DFT results

When Ga2TeSe (R3m) (at 1 GPa) is calculated with MACE-MPA-0+D3(BJ) (machine-learned potential), the lowest optical phonon at the zone centre (negative if imaginary) is 52.58 cm⁻¹.
We ran PBEsol on Ge13Si3 (Cm) (remark: doubtful: the gap is so narrow that the bands may be crossed or inverted) and found that its computed band gap is 0.08 eV.
We ran PBE on MgGeO2 (Amm2) and found that its computed smallest direct gap is 1.435 eV.
When Cu2Au (I4/mmm) (+0.5% uniaxial strain parallel to [110]) is calculated with PBEsol, the volume is 13.3 Å³/atom.
We ran PET-OMAD-S (machine-learned potential) on MoZrN2 (P-6m2) ((0001)-plane biaxial strain: +0.5%) and found that its volume is 10.7 Å³/atom.
We ran MACE-MPA-0 (machine-learned potential) on TaZrSi2 (Pm) and found that its energy of formation is -0.69 eV/atom.
We ran LDA on NbTiPb2O6 (Pmm2) and found that its density of states within about 0.2 eV of the Fermi level is 0.240 states/eV per atom.
We ran PBE on B2 AlIr and found that its volume is 13.7 Å³/atom.
When Ni2H (R-3m) (+1% uniaxial strain parallel to [0001]) is calculated with LAK, the computed band gap is 0.00 eV.
We ran r2SCAN on VNb2TaO10 (Pm) and found that its hole mass (harmonic mean over directions) is 2.658 m_e.
When Ni2MnCs3F9 (P6_3/mmc) is calculated with PBE+U, the largest spin moment on one atom is 4.670 μB.
We ran r2SCAN+D3(BJ) on WSTe (R3m) and found that its density is 8.902 g/cm³, its mean distance to the nearest neighbour is 2.521 Å, its lattice constant a is 3.346 Å, its lattice constant c is 19.83 Å and its mean distance from the W site to its 3 nearest neighbours is 2.428 Å.